Compound; Symmetry; System; Functional; Result
monoclinic Au5 Mo1; P2/m; -0.8% biaxial strain in the (001) plane; EAM (force field); "energy relative to the unstrained cell 0.460 meV/atom; mean in-plane stress, positive in tension -0.550 GPa"
cubic Cs1 F6 Rb2 Rh1; Fm-3m; -; M08-SO; theoretical smallest direct gap 8.030 eV